Computed values

Compound	Symmetry	Case	Functional	Volume [A^3/atom]
Ge₂BiSbS₅	R3m	-	rev-vdW-DF2	23.5
ordered Sn₀.₅Si₀.₅O₂	P2₁	under biaxial strain of -1.6% in the (100) plane	DFT (PBE)	17.9
NaBaCePO6	F-43m	-	DFT (PBEsol)	12.5
PbSnSb₂	R3m	-	PBE+D3(BJ)	40.0